r2SCAN+rVV10 run on (111) surface of TiN with a full oxygen overlayer where the next nitrogen layer would lie and hydrogen on every third oxygen atom, Cl atom (bonded to Ta; one of 4 alike) of intact adsorbed TaCl5, coverage = 1.08/nm2 (remark: an idealized termination; a bond of the surface opens) finished: chlorine–tantalum bond length = 2.32 Å, Δz above the uppermost heavy atom of the adsorbate-free surface = 3.2 Å